{"compound": "bare W(110) slab", "system": "reaction MoO2Br2 → MoO2Br* + Br* at a full inhibitor layer of (dimethylamino)trimethylsilane (bound by SiMe3(NMe2) → SiC5H14N* + ½ H2; 2.0 per nm²), 1.48 nm² supercell", "method": "r2SCAN+rVV10", "remark": "not checked against measurements", "reaction energy before product desorption, relative to the separated reactants [eV]": -4.37}
{"compound": "amorphous SiO2 with 4.1 OH per nm²", "system": "reaction [C4H12NSi]* + Mo(MeCp)(CO)2(NO) → [C4H12NSi]Mo(MeCp)(CO)(NO)* + CO (Mo(MeCp)(CO)2(NO) = dicarbonyl(methylcyclopentadienyl)(nitrosyl)molybdenum) at a full inhibitor layer of bis(dimethylamino)dimethylsilane (bound by SiMe2(NMe2)2 + H* → SiC4H12N* + C2H7N; 2.1 per nm²), less one molecule per cell,, 1.45 nm² cell", "method": "optB88-vdW//r2SCAN+rVV10", "remark": "not checked against measurements; one patch of a glass that a learned potential made; the reference layer relaxed to a lower form; the slab has a lower form", "reaction energy before product desorption, relative to the separated reactants [eV]": 0.84, "overall energy change of reaction from isolated reactants to isolated products [eV]": 0.84}
{"compound": "Si(100)-(2×1), with one H on each dimer atom, carrying the product of Si-H* + Ru(cymene)(chd) → Si-Ru(cymene)(chd·H)*", "system": "reaction Ru(cymene)(chd·H)* + H2 → RuH(cymene)* + chd·H2, 1.18 nm² cell", "method": "r2SCAN+rVV10", "remark": "not checked against measurements; the gaseous product is hardly bound there; the precursor's own reaction is doubtful", "reaction energy before product desorption, relative to the separated reactants [eV]": -0.33}
{"compound": "bare Cu(111)", "system": "reaction HfCl4 → HfCl3* + Cl* at a full inhibitor layer of 1-hexene (bound by BuCHCH2 → C6H11* + ½ H2; 2.7 per nm²), 1.48 nm² cell", "method": "r2SCAN+rVV10", "remark": "not checked against measurements; the inhibitors move aside, over an unknown barrier", "reaction energy before product desorption, relative to the separated reactants [eV]": -1.07}
{"compound": "bare Co(0001) slab", "system": "reaction Ru(PhEt)(Et-chd) → Ru(PhEt)* + Et-chd* (Ru(PhEt)(Et-chd) = (1-ethyl-1,4-cyclohexadiene)(ethylbenzene)ruthenium), 1.47 nm² supercell", "method": "rev-vdW-DF2//r2SCAN+rVV10", "remark": "not checked against measurements", "ΔEr for forming the adsorbed products from the non-interacting reactants, with the surface annealed [eV]": -3.05}
{"compound": "clean (100) surface of TiN", "system": "reaction RuCpEt(CO)2 → Ru(C5H5)(CO)2* + Et* (RuCpEt(CO)2 = dicarbonyl(cyclopentadienyl)(ethyl)ruthenium) at a full inhibitor layer of acetic acid (bound by AcOH → C2H3O2* + ½ H2; 5.6 per nm²), 1.78 nm² supercell", "method": "r2SCAN+rVV10", "remark": "not checked against measurements; a product has no bond to the surface, and might desorb; other bonds change too", "reaction energy before product desorption, relative to the separated reactants [eV]": 1.53}
{"compound": "OH-covered m-HfO2(-111) (terminal hydroxyls: 2.3 nm⁻², bridging hydroxyls: 2.3 nm⁻²)", "system": "reaction [C4H9S]* + HfCl4 → Cl* + [C4H9S]HfCl3 at a full inhibitor layer of butanethiol (bound by BuSH + OH* → C4H9S* + H2O; 3.8 per nm²), less one molecule per cell,, 1.31 nm² supercell", "method": "r2SCAN+rVV10", "remark": "not checked against measurements", "overall energy change of reaction from isolated reactants to isolated products [eV]": 0.58}
{"compound": "OH-terminated 4H-SiC(0001) (one OH per surface Si atom)", "system": "reaction O-H* + Hf(OtBu)4 → O-Hf(OtBu)3* + tBuOH (Hf(OtBu)4 = tetrakis(tert-butoxo)hafnium), 1.80 nm² supercell", "method": "ωB97M-V//r2SCAN+rVV10", "remark": "not checked against measurements; on the hexagonally stacked one of this polytype's two terraces", "overall energy change of reaction from isolated reactants to isolated products [eV]": -1.71}
{"compound": "amorphous WO3 with 4.1 OH per nm² (a model of tungsten's native oxide)", "system": "reaction [C2H3O2]* + MoCl5 → Cl* + [C2H3O2]MoCl4 at a full inhibitor layer of acetic acid (bound by AcOH + OH* → C2H3O2* + H2O; 3.4 per nm²), less one molecule per cell,, 1.46 nm² cell", "method": "optB88-vdW//r2SCAN+rVV10", "remark": "not checked against measurements; one patch of a glass that a learned potential made", "reaction energy before product desorption, relative to the separated reactants [eV]": -0.83, "overall energy change of reaction from isolated reactants to isolated products [eV]": -0.03}
{"compound": "bare TaN(100) (cubic, distorted)", "system": "reaction [C6H5N]H* + MoO2Cl2 → [C6H5N]MoO2Cl* + HCl at a full inhibitor layer of aniline (bound by aniline → C6H6N* + ½ H2; 3.9 per nm²), 1.54 nm² supercell", "method": "rev-vdW-DF2//r2SCAN+rVV10", "remark": "not checked against measurements; its electronic state is in doubt; the ideal slab's distortion is peculiar to this cell", "reaction energy before product desorption, relative to the separated reactants [eV]": -0.28, "overall energy change of reaction from isolated reactants to isolated products [eV]": -0.15}
{"compound": "m-ZrO2(-111) hydroxylated with 4.5 bridging OH nm⁻²", "system": "reaction MoCl5 → MoCl4* + Cl* at a full inhibitor layer of trimethoxy(propyl)silane (bound by Si(nPr)(OMe)3 + H* → SiC5H13O2* + CH4O; 2.3 per nm²), less one molecule per cell,, 1.33 nm² supercell", "method": "optB88-vdW//r2SCAN+rVV10", "remark": "not checked against measurements; in the adsorbed product the ligand only bridges to the surface; other bonds change too", "reaction energy before product desorption, relative to the separated reactants [eV]": -3.10}
{"compound": "H-capped germanium (100)-(2×1) surface, one H on each atom of the dimers", "system": "reaction Ge-H* + Si2H6 → Ge-SiH3* + SiH4, 1.28 nm² supercell", "method": "rev-vdW-DF2//r2SCAN+rVV10", "remark": "not checked against measurements; other bonds change too", "reaction energy before product desorption, relative to the separated reactants [eV]": -0.58, "overall energy change of reaction from isolated reactants to isolated products [eV]": -0.44, "byproduct desorption energy, E_des [eV]": 0.13}
{"compound": "bare Mo(110) slab", "system": "reaction MoF6 → MoF4* + F* + F* at a full inhibitor layer of trimethoxy(propyl)silane (bound by Si(nPr)(OMe)3 → SiC5H13O2* + CH2O* + ½ H2; 2.0 per nm²), less one molecule per cell,, 1.54 nm² supercell", "method": "optB88-vdW//r2SCAN+rVV10", "remark": "not checked against measurements; its electronic state is in doubt", "reaction energy before product desorption, relative to the separated reactants [eV]": -4.51}
{"compound": "amorphous MoO3 with 4.1 OH per nm² (a model of molybdenum's native oxide), carrying the product of O-H* + Mo(NMe2)4 → O-Mo(NMe2)3* + HNMe2", "system": "reaction Mo(NMe2)3* + H2 → MoH(NMe2)2* + HNMe2, 1.46 nm² supercell", "method": "optB88-vdW//r2SCAN+rVV10", "remark": "not checked against measurements; its electronic state is in doubt; one patch of a glass that a learned potential made; the precursor's own reaction is doubtful", "reaction energy before product desorption, relative to the separated reactants [eV]": -0.09}
{"compound": "amorphous Si3N4 with 4.3×10¹⁴ cm⁻² NH2 and 4.3×10¹⁴ cm⁻² NH", "system": "reaction N-H* + Ru(EtCp)2 → N-Ru(EtCp)* + EtCpH (Ru(EtCp)2 = bis(ethylcyclopentadienyl)ruthenium) at a full inhibitor layer of 1,2-ethanedithiol (bound by ethanedithiol + NH2* → C2H5S2* + NH3; 3.4 per nm²), 1.16 nm² supercell", "method": "r2SCAN+rVV10", "remark": "not checked against measurements; its edge-sharing tetrahedra may be unusually reactive; one patch of a glass that a learned potential made; the reference layer relaxed to a lower form; the slab has a lower form", "reaction energy before product desorption, relative to the separated reactants [eV]": 2.07}
{"compound": "wurtzite-structure (B4) CoO(0001) with 5.7 bridging OH per nm², standing in for the native oxide of cobalt", "system": "reaction O-H* + MoO2Cl2 → O-MoO2Cl* + HCl at a full inhibitor layer of butanethiol (bound by BuSH + OH* → C4H9S* + H2O; 5.7 per nm²), less one molecule per cell,, 1.40 nm² supercell", "method": "optB88-vdW//r2SCAN+rVV10", "remark": "not checked against measurements; this method nearly closes the oxide's gap", "overall energy change of reaction from isolated reactants to isolated products [eV]": -0.37}
{"compound": "amorphous Al2O3 with 7.2 F per nm²", "system": "reaction Ru(tmm)(CO)3 → Ru(tmm)(CO)2* + CO (Ru(tmm)(CO)3 = tricarbonyl(trimethylenemethane)ruthenium) at a full inhibitor layer of aniline (bound by aniline → aniline*; 0.9 per nm²), 1.11 nm² cell", "method": "ωB97M-V//r2SCAN+rVV10", "remark": "not checked against measurements; one patch of a glass that a learned potential made; the slab has a lower form", "reaction energy before product desorption, relative to the separated reactants [eV]": 0.63, "overall energy change of reaction from isolated reactants to isolated products [eV]": 0.87}
{"compound": "a-TiO2 (4.1 OH/nm²) after the reaction O-H* + Mo(NMe2)4 → O-Mo(NMe2)3* + HNMe2", "system": "reaction Mo(NMe2)3* + H2 → MoH(NMe2)2* + HNMe2, 1.46 nm² supercell", "method": "r2SCAN+rVV10", "remark": "not checked against measurements; its electronic state is in doubt; one patch of a glass that a learned potential made; the precursor's own reaction is doubtful", "overall energy change of reaction from isolated reactants to isolated products [eV]": 1.62, "byproduct desorption energy, E_des [eV]": 1.71}
{"compound": "bare Rh(111) slab", "system": "reaction MoOCl4 → MoOCl3* + Cl*, 0.99 nm² supercell", "method": "rev-vdW-DF2//r2SCAN+rVV10", "remark": "not checked against measurements; its electronic state is in doubt; r2SCAN+rVV10's magnetism here may be an artefact", "reaction energy before product desorption, relative to the separated reactants [eV]": -3.79}
{"compound": "pristine Si–Co–Si trilayer-terminated CoSi2(111)", "system": "reaction [C4H9S]* + MoCl5 → Cl* + [C4H9S]MoCl4 at a full inhibitor layer of butanethiol (bound by BuSH → C4H9S* + H*; 3.6 per nm²), 1.10 nm² supercell", "method": "rev-vdW-DF2//r2SCAN+rVV10", "remark": "not checked against measurements; other bonds change too", "reaction energy before product desorption, relative to the separated reactants [eV]": -0.72, "overall energy change of reaction from isolated reactants to isolated products [eV]": 0.21}
{"compound": "hydroxylated rutile SnO2(110) with terminal and bridging OH at 4.7 and 4.7 per nm² respectively", "system": "reaction O-H* + Hf(NMe2)4 → O-Hf(NMe2)3* + HNMe2 (Hf(NMe2)4 = tetrakis(dimethylamido)hafnium), 1.29 nm² supercell", "method": "r2SCAN+rVV10", "remark": "not checked against measurements; includes a surface proton's move; sensitive to the slab's thickness", "reaction energy before product desorption, relative to the separated reactants [eV]": -2.20, "overall energy change of reaction from isolated reactants to isolated products [eV]": -1.89, "byproduct desorption energy, E_des [eV]": 0.31}
{"compound": "bare Ru(0001)", "system": "reaction [C4H11O3Si]* + HfCl4 → Cl* + [C4H11O3Si]HfCl3* at a full inhibitor layer of butyltrihydroxysilane (bound by Si(nBu)(OH)3 → SiC4H11O3* + ½ H2; 5.1 per nm²), less one molecule per cell,, 1.57 nm² cell", "method": "optB88-vdW//r2SCAN+rVV10", "remark": "not checked against measurements; the reference layer relaxed to a lower form", "reaction energy before product desorption, relative to the separated reactants [eV]": -1.18}